Relaxed structures from a DFT study of Sn on Ga's site at the As core of the 30° Shockley partial in GaAs (F-43m)

They can include metastable forms and reference structures, such as a clean host or a free molecule. Learned potentials proposed many of the starting structures, and made any amorphous part.

The defect in the dipole's cell (As288Ga287Sn, charge +1), relaxed in r2SCAN:
576
Lattice="21.4436 -19.6645 0.9696 20.3312 19.6645 -0.8532 0 0 16.0337" pbc="T T T"
As 12.502 9.415 -0.357
Ga 28.724 10.219 -0.288
As 17.202 6.133 -0.181
As 24.154 6.119 -0.152
Ga 19.524 6.941 -0.15
Ga 26.46 6.932 -0.206
As 19.493 9.393 -0.163
As 26.428 9.383 -0.21
Ga 14.84 10.22 -0.231
Ga 21.809 10.203 -0.158
As 14.859 12.679 -0.205
Ga 24.116 13.467 -0.15
As 21.917 2.849 -0.071
Ga 17.272 3.683 -0.116
Ga 24.222 3.667 -0.098
As 21.806 12.657 -0.123
Ga 17.191 13.488 -0.132
As 24.136 15.922 -0.074
Ga 22.028 0.398 0.046
As 17.252 15.943 -0.046
Ga 19.581 16.774 -0.019
As 12.976 -0.459 0.143
Ga 15.222 0.412 0.054
Ga 26.861 -2.857 0.237
Ga 12.991 -2.923 0.288
As 29.296 -6.93 0.403
As 31.644 -3.583 0.395
Ga 10.732 -6.313 0.47
Ga 31.627 -6.062 0.497
As 10.761 -3.903 0.478
As 8.393 -7.011 0.594
Ga 6.098 -2.917 0.721
Ga 34.001 -2.806 0.861
As 6.136 -0.439 0.868
Ga 3.899 0.433 0.966
As 41.222 -0.426 1.1
Ga 38.931 0.411 1.16
As 4.214 2.88 1.212
As 34.162 -0.365 1.278
Ga 6.561 3.702 1.312
As 6.641 6.154 1.38
Ga 34.487 3.746 1.505
As 34.525 6.188 1.535
Ga 8.99 6.943 1.57
Ga 11.336 10.261 1.621
As 11.447 2.811 1.702
As 32.189 2.993 1.674
As 13.699 6.134 1.727
Ga 29.909 6.992 1.671
As 29.892 9.432 1.692
As 9.587 -0.624 1.761
Ga 13.764 3.68 1.806
Ga 27.681 3.675 1.849
As 27.624 6.131 1.79
Ga 16.029 6.949 1.808
As 16.007 9.404 1.787
As 22.964 9.385 1.842
Ga 18.333 10.213 1.839
Ga 25.274 10.195 1.804
As 25.265 12.647 1.835
As 18.439 2.856 1.912
As 25.384 2.853 1.91
Ga 20.752 3.67 1.921
As 20.684 6.121 1.863
Ga 22.997 6.933 1.853
As 18.342 12.669 1.875
Ga 20.662 13.484 1.893
As 23.221 -0.421 2.048
As 30.043 -0.409 1.955
Ga 25.522 0.401 2.009
As 20.709 15.94 1.976
Ga 23.024 16.768 1.958
As 16.281 -0.416 2.115
Ga 11.773 0.39 2.076
Ga 18.58 0.408 2.07
As 18.721 -16.79 2.21
Ga 21.026 -15.955 2.183
As 21.044 -3.685 2.19
Ga 16.411 -2.869 2.217
Ga 23.356 -2.87 2.192
As 21.1 -13.501 2.252
Ga 16.494 -12.669 2.312
Ga 23.414 -12.675 2.27
As 16.5 -10.22 2.335
As 23.446 -10.222 2.291
Ga 18.807 -9.404 2.291
Ga 25.767 -9.4 2.341
As 18.788 -6.952 2.274
As 25.766 -6.949 2.309
Ga 21.099 -6.136 2.258
As 14.118 -3.706 2.307
As 28.053 -3.677 2.285
Ga 30.374 -2.82 2.321
Ga 14.156 -6.161 2.352
Ga 28.093 -6.13 2.381
Ga 9.558 -3.016 2.406
Ga 32.169 0.653 2.377
As 30.453 -10.25 2.489
Ga 11.877 -9.446 2.466
As 11.863 -7.003 2.495
As 32.796 -6.93 2.537
Ga 7.236 -6.21 2.614
As 7.253 -3.763 2.669
Ga 7.5 0.409 2.747
Ga 35.139 -6.148 2.758
As 35.191 -3.691 2.843
Ga 37.546 -2.891 2.937
As 2.83 -0.428 2.975
Ga 0.545 0.419 3.035
As 37.789 -0.437 3.146
Ga 35.505 0.366 3.243
As 7.802 2.824 3.269
As 35.612 2.854 3.46
Ga 10.176 3.595 3.618
As 10.17 6.077 3.6
Ga 33.378 6.986 3.56
Ga 31.083 3.844 3.689
As 31.05 6.259 3.679
Ga 12.502 6.938 3.703
As 12.499 9.409 3.652
Ga 28.738 10.217 3.717
As 28.842 2.858 3.841
As 17.196 6.125 3.828
Ga 26.468 6.943 3.799
As 19.494 9.392 3.845
As 26.434 9.394 3.797
Ga 14.833 10.223 3.778
As 14.849 12.684 3.807
As 14.937 2.854 3.851
As 21.921 2.852 3.934
Ga 17.264 3.672 3.897
Ga 24.224 3.668 3.908
As 24.162 6.121 3.854
Ga 19.519 6.938 3.859
Ga 21.812 10.206 3.851
As 21.819 12.664 3.884
Ga 17.182 13.488 3.882
Ga 24.132 13.481 3.855
As 24.182 15.942 3.928
Ga 22.064 0.402 4.043
Ga 28.914 0.379 3.98
As 17.234 15.943 3.974
Ga 19.56 16.772 3.994
As 19.769 -0.418 4.064
As 26.628 -0.423 4.058
Ga 15.062 0.408 4.088
As 22.178 -16.784 4.173
Ga 17.57 -15.963 4.232
Ga 24.501 -15.949 4.192
As 17.578 -3.69 4.217
As 24.531 -3.689 4.221
Ga 19.88 -2.869 4.185
As 12.736 -0.437 4.198
As 17.635 -13.505 4.299
As 24.58 -13.495 4.27
Ga 19.942 -12.68 4.265
Ga 26.908 -12.674 4.341
As 19.962 -10.225 4.292
Ga 22.276 -9.406 4.292
As 15.328 -6.965 4.34
As 22.264 -6.953 4.272
Ga 17.63 -6.142 4.279
Ga 24.583 -6.14 4.298
Ga 12.942 -2.888 4.3
Ga 26.849 -2.865 4.254
As 13.05 -10.243 4.437
As 26.95 -10.216 4.353
Ga 15.347 -9.413 4.351
As 29.299 -6.929 4.41
As 31.661 -3.582 4.4
Ga 29.285 -9.399 4.464
Ga 10.673 -6.147 4.486
Ga 31.631 -6.063 4.502
As 10.639 -3.666 4.498
As 8.386 -6.999 4.602
Ga 6.169 -2.909 4.719
As 6.416 -0.442 4.813
Ga 34.041 -2.845 4.854
Ga 4.09 0.413 4.934
Ga 32.255 0.648 4.86
As 41.15 -0.427 5.126
Ga 38.862 0.414 5.201
As 4.246 2.871 5.201
As 34.379 -0.432 5.274
Ga 6.59 3.681 5.258
As 6.648 6.141 5.365
Ga 34.507 3.751 5.484
As 34.533 6.191 5.543
As 32.226 2.973 5.638
Ga 8.988 6.938 5.56
Ga 11.333 10.261 5.627
As 11.391 2.786 5.717
As 13.683 6.115 5.737
Ga 29.904 7.001 5.709
As 29.89 9.438 5.714
Ga 13.732 3.653 5.818
Ga 27.672 3.68 5.828
As 27.619 6.135 5.798
Ga 16.017 6.938 5.816
As 16.002 9.395 5.792
As 22.963 9.383 5.85
Ga 18.33 10.207 5.846
Ga 25.272 10.19 5.812
As 25.259 12.641 5.847
As 30.244 -0.352 5.948
As 18.446 2.856 5.917
As 25.377 2.853 5.92
Ga 20.757 3.67 5.928
As 20.686 6.121 5.869
Ga 22.999 6.931 5.858
As 18.344 12.663 5.878
Ga 20.664 13.482 5.895
Ga 23.031 16.774 5.947
Ga 18.598 0.407 6.042
Ga 25.484 0.4 6.048
As 20.716 15.939 5.972
As 16.306 -0.422 6.061
As 23.194 -0.423 6.076
As 18.711 -16.787 6.22
Ga 21.023 -15.954 6.186
As 21.04 -3.686 6.205
Ga 16.413 -2.875 6.21
Ga 23.35 -2.871 6.204
As 21.096 -13.499 6.26
Ga 16.499 -12.666 6.318
Ga 23.412 -12.671 6.271
As 16.502 -10.217 6.347
As 23.447 -10.218 6.298
Ga 18.808 -9.402 6.302
Ga 25.772 -9.4 6.344
As 18.786 -6.951 6.288
As 25.775 -6.944 6.315
Ga 14.161 -6.164 6.346
Ga 21.096 -6.137 6.27
As 14.121 -3.711 6.284
As 28.076 -3.658 6.29
Ga 30.402 -2.783 6.319
Ga 11.629 0.382 6.27
Ga 11.877 -9.448 6.44
As 11.866 -7.007 6.435
Ga 28.104 -6.117 6.385
As 30.453 -10.254 6.492
As 32.792 -6.93 6.547
Ga 7.229 -6.223 6.631
Ga 9.524 -3.017 6.622
As 7.227 -3.781 6.71
Ga 35.133 -6.146 6.777
As 35.175 -3.688 6.879
As 2.867 -0.421 6.907
Ga 7.355 0.428 6.939
Ga 37.525 -2.879 6.957
Ga 0.576 0.419 6.988
As 37.704 -0.419 7.2
As 9.519 -0.621 7.251
Ga 35.408 0.443 7.333
As 7.765 2.85 7.274
As 35.596 2.9 7.479
Ga 10.155 3.613 7.63
As 10.16 6.088 7.605
Ga 33.371 6.992 7.567
Ga 31.085 3.725 7.675
As 31.07 6.178 7.677
Ga 12.498 6.94 7.71
As 12.499 9.41 7.657
Ga 28.724 10.219 7.73
As 14.958 2.851 7.85
As 28.814 2.882 7.839
As 17.202 6.132 7.834
Ga 26.46 6.931 7.811
As 26.428 9.383 7.807
Ga 14.836 10.217 7.785
As 14.858 12.676 7.811
Ga 29.001 0.439 7.912
As 21.917 2.85 7.946
Ga 17.272 3.682 7.899
Ga 24.222 3.667 7.919
As 24.154 6.119 7.865
Ga 19.523 6.94 7.866
As 19.492 9.393 7.853
Ga 21.809 10.203 7.858
As 21.806 12.657 7.893
Ga 17.19 13.486 7.884
Ga 24.116 13.467 7.863
As 24.135 15.923 7.936
As 26.701 -0.411 8.034
As 17.25 15.942 7.969
Ga 19.58 16.773 7.995
As 19.726 -0.417 8.082
Ga 15.22 0.412 8.07
Ga 22.028 0.398 8.063
As 22.185 -16.785 8.17
Ga 17.571 -15.958 8.244
Ga 24.508 -15.952 8.172
As 17.562 -3.686 8.228
As 24.541 -3.681 8.226
Ga 19.867 -2.867 8.195
As 12.972 -0.458 8.157
As 17.634 -13.501 8.309
As 24.583 -13.498 8.266
Ga 19.942 -12.678 8.273
Ga 26.913 -12.686 8.325
As 19.965 -10.224 8.3
Ga 22.278 -9.403 8.297
As 22.27 -6.951 8.278
Ga 17.618 -6.139 8.29
Ga 24.589 -6.134 8.3
Ga 12.99 -2.921 8.303
Ga 26.861 -2.857 8.254
As 13.028 -10.223 8.446
As 26.95 -10.225 8.356
Ga 15.336 -9.412 8.36
As 15.312 -6.96 8.352
As 29.295 -6.933 8.419
As 31.644 -3.585 8.412
Ga 29.284 -9.404 8.466
Ga 10.731 -6.313 8.485
Ga 31.625 -6.064 8.512
As 10.76 -3.903 8.489
As 8.393 -7.011 8.611
Ga 6.098 -2.917 8.729
Ga 34 -2.807 8.877
As 6.133 -0.439 8.859
Ga 3.897 0.432 8.974
As 41.22 -0.427 9.111
Ga 38.93 0.41 9.174
As 4.211 2.878 9.21
Ga 6.557 3.702 9.232
As 34.162 -0.366 9.295
As 6.64 6.152 9.377
Ga 34.487 3.746 9.522
As 34.525 6.188 9.552
Ga 8.988 6.941 9.568
Ga 11.335 10.26 9.635
As 11.448 2.81 9.691
As 32.189 2.992 9.691
As 13.698 6.133 9.738
Ga 29.909 6.992 9.688
As 29.892 9.432 9.71
As 9.595 -0.635 9.773
Ga 13.766 3.679 9.813
As 27.624 6.131 9.807
Ga 16.029 6.948 9.823
As 16.006 9.403 9.802
Ga 25.274 10.195 9.82
As 25.264 12.648 9.85
As 18.439 2.856 9.927
As 25.384 2.853 9.927
Ga 20.752 3.67 9.937
Ga 27.681 3.675 9.867
As 20.684 6.122 9.879
Ga 22.997 6.933 9.869
As 22.964 9.386 9.859
Ga 18.332 10.212 9.855
As 18.341 12.667 9.891
Ga 20.66 13.481 9.909
As 30.043 -0.409 9.971
Ga 25.522 0.401 10.026
As 20.705 15.937 9.992
Ga 23.02 16.758 9.968
As 16.281 -0.416 10.13
As 23.221 -0.421 10.065
Ga 11.775 0.394 10.092
Ga 18.58 0.408 10.086
As 18.72 -16.79 10.222
Ga 21.025 -15.955 10.183
As 21.043 -3.685 10.207
Ga 16.411 -2.87 10.234
Ga 23.356 -2.87 10.209
As 21.099 -13.501 10.266
Ga 16.494 -12.669 10.328
Ga 23.413 -12.675 10.268
As 23.445 -10.222 10.304
Ga 18.807 -9.404 10.307
Ga 25.767 -9.401 10.341
As 18.788 -6.952 10.291
As 25.766 -6.949 10.321
Ga 21.099 -6.136 10.274
As 14.118 -3.706 10.323
As 28.053 -3.677 10.302
Ga 30.374 -2.82 10.337
As 16.5 -10.22 10.351
Ga 14.156 -6.161 10.368
Ga 28.093 -6.13 10.394
Ga 9.561 -3.024 10.422
Ga 32.17 0.653 10.393
As 30.453 -10.252 10.5
Ga 11.877 -9.446 10.483
As 11.863 -7.002 10.511
As 32.796 -6.931 10.553
Ga 7.235 -6.209 10.63
As 7.252 -3.761 10.681
Ga 7.496 0.366 10.738
Ga 35.139 -6.148 10.774
As 35.191 -3.692 10.859
Ga 37.546 -2.891 10.953
As 2.82 -0.439 10.976
Ga 0.537 0.415 11.048
As 37.789 -0.437 11.162
As 7.882 2.797 11.157
Ga 35.506 0.366 11.259
As 35.614 2.854 11.476
Ga 10.247 3.608 11.636
As 10.176 6.085 11.609
Ga 33.378 6.987 11.577
Ga 31.084 3.844 11.706
As 31.051 6.259 11.696
Ga 12.514 6.941 11.718
As 12.501 9.412 11.668
Ga 28.738 10.218 11.734
As 17.197 6.126 11.844
Ga 26.468 6.943 11.816
As 26.434 9.395 11.813
Ga 14.836 10.224 11.794
As 14.85 12.685 11.823
As 14.937 2.853 11.863
As 28.842 2.858 11.858
Ga 17.265 3.672 11.912
Ga 24.224 3.668 11.926
As 24.162 6.122 11.871
Ga 19.52 6.938 11.876
As 19.494 9.392 11.861
Ga 21.812 10.206 11.867
As 21.818 12.664 11.9
Ga 17.182 13.488 11.898
Ga 24.132 13.479 11.872
As 24.178 15.942 11.944
Ga 28.914 0.378 11.997
As 21.921 2.852 11.951
As 17.233 15.943 11.99
Ga 19.56 16.77 12.01
As 19.769 -0.418 12.081
As 26.628 -0.423 12.074
Ga 15.065 0.408 12.104
Ga 22.064 0.402 12.06
As 22.162 -16.785 12.183
Ga 17.572 -15.963 12.246
Ga 24.472 -15.937 12.156
As 17.579 -3.69 12.234
As 24.531 -3.69 12.237
Ga 19.88 -2.869 12.202
As 12.739 -0.439 12.213
As 17.636 -13.505 12.315
As 24.57 -13.489 12.282
Ga 19.942 -12.68 12.278
Ga 26.888 -12.652 12.306
As 19.962 -10.225 12.308
Ga 22.275 -9.406 12.305
As 22.264 -6.954 12.288
Ga 17.63 -6.142 12.296
Ga 24.583 -6.141 12.312
Ga 12.944 -2.89 12.316
Ga 26.849 -2.866 12.271
As 26.947 -10.201 12.363
Ga 15.348 -9.413 12.367
As 15.328 -6.965 12.357
As 29.3 -6.927 12.426
As 31.661 -3.581 12.416
As 13.05 -10.243 12.454
Ga 29.289 -9.396 12.473
Ga 10.674 -6.15 12.502
Ga 31.633 -6.061 12.517
As 10.641 -3.669 12.515
As 8.386 -6.997 12.619
Ga 6.169 -2.919 12.734
As 6.413 -0.439 12.825
Ga 34.042 -2.844 12.871
Ga 4.07 0.357 12.945
Ga 32.256 0.648 12.877
As 41.149 -0.427 13.144
Ga 38.86 0.414 13.218
As 4.117 2.832 13.215
As 34.38 -0.432 13.291
Sn 6.602 3.678 13.271
As 6.654 6.285 13.386
Ga 34.509 3.751 13.501
As 34.534 6.191 13.56
Ga 9.047 6.966 13.586
Ga 11.345 10.271 13.645
As 11.407 2.784 13.742
As 32.228 2.972 13.654
Ga 29.904 7.001 13.726
As 29.89 9.439 13.73
Ga 13.749 3.656 13.836
Ga 27.672 3.68 13.845
As 13.688 6.117 13.755
As 27.619 6.135 13.815
Ga 16.022 6.939 13.833
As 16.003 9.396 13.809
Ga 25.272 10.191 13.829
As 18.445 2.856 13.934
As 25.377 2.853 13.936
Ga 20.756 3.67 13.945
As 20.686 6.121 13.886
Ga 22.999 6.931 13.875
As 22.963 9.384 13.867
Ga 18.331 10.207 13.862
As 25.258 12.642 13.865
As 18.344 12.662 13.896
Ga 20.664 13.48 13.913
As 30.244 -0.352 13.965
As 20.713 15.937 13.991
Ga 23.028 16.764 13.97
As 16.307 -0.422 14.078
As 23.194 -0.423 14.092
Ga 18.599 0.407 14.058
Ga 25.484 0.4 14.065
As 18.71 -16.787 14.237
Ga 21.02 -15.951 14.204
As 21.04 -3.687 14.222
Ga 16.413 -2.874 14.227
Ga 23.351 -2.872 14.221
As 21.094 -13.498 14.278
Ga 16.5 -12.666 14.335
Ga 23.407 -12.667 14.288
As 23.446 -10.216 14.314
Ga 18.808 -9.403 14.319
As 18.786 -6.952 14.305
As 25.775 -6.943 14.332
Ga 21.097 -6.138 14.286
As 14.121 -3.711 14.301
As 28.076 -3.658 14.306
Ga 30.403 -2.783 14.336
Ga 11.639 0.375 14.286
As 16.502 -10.217 14.364
Ga 25.769 -9.398 14.36
Ga 14.162 -6.165 14.362
Ga 28.105 -6.117 14.402
As 30.462 -10.234 14.51
Ga 11.877 -9.449 14.457
As 11.866 -7.007 14.453
As 32.795 -6.923 14.564
Ga 7.229 -6.221 14.648
Ga 9.529 -3.024 14.64
As 7.227 -3.777 14.731
Ga 35.137 -6.142 14.795
As 35.177 -3.686 14.896
As 2.863 -0.431 14.937
Ga 37.527 -2.878 14.975
Ga 0.572 0.414 15.008
Ga 7.353 0.377 14.969
As 37.705 -0.418 15.218
As 9.531 -0.629 15.271
Ga 35.409 0.443 15.351
As 7.816 2.792 15.416
As 35.597 2.901 15.497
As 10.17 6.094 15.638
Ga 33.371 6.992 15.583
Ga 10.213 3.622 15.673
Ga 31.086 3.725 15.691
As 31.07 6.178 15.693
Ga 12.51 6.946 15.731
Ga 29.001 0.439 15.929
As 14.958 2.852 15.874
As 28.814 2.882 15.856
As 19.726 -0.417 16.099
As 26.701 -0.411 16.05
As 22.172 -16.787 16.193
Ga 24.482 -15.939 16.243
As 17.562 -3.686 16.245
As 24.541 -3.683 16.243
Ga 19.867 -2.867 16.212
Ga 17.573 -15.958 16.264
As 17.635 -13.501 16.327
As 24.576 -13.49 16.287
Ga 19.942 -12.678 16.294
As 19.966 -10.224 16.318
Ga 22.279 -9.404 16.318
As 22.27 -6.951 16.296
Ga 17.618 -6.139 16.307
Ga 24.59 -6.135 16.32
Ga 26.895 -12.664 16.397
As 26.949 -10.209 16.38
Ga 15.336 -9.412 16.377
As 15.312 -6.96 16.369
As 13.028 -10.223 16.463
Ga 29.289 -9.4 16.492
